Simulation summary

amorphous InGaZnO4 (a-InGaZnO4), O atom (neighbours Ga at 1.88 Å (which has 5 O), Zn at 2.10 Å (5 O), In at 2.14 Å (5 O), In at 2.35 Å (5 O); 2.62 Å from the defect) at an O vacancy (charge 0; the missing O was bonded to 3 In and 1 Zn; nearest metals Zn at 1.6 Å, In at 2.0 Å, In at 2.3 Å, In at 2.5 Å and Zn at 3.0 Å), 1 eV broadening, energy scale calibrated to ZnO's measured peak | r2SCAN with half a core hole (remark: such values missed their lab check; a learned potential made the glass) | O K-edge onset energy (σ = 0.25 Mb) 531.05 eV | intensity-weighted mean energy of the O K-edge absorption (528–548 eV) 538.67 eV | O K-edge XAS peak position (1st of 4 peaks) 531.9 eV | position of the 2nd of 4 oxygen K-edge absorption peaks 534.7 eV | O K-edge XAS peak energy E_peak (3rd of 4) 540.0 eV | position of the 4th of 4 absorption peaks at the O K edge 544.8 eV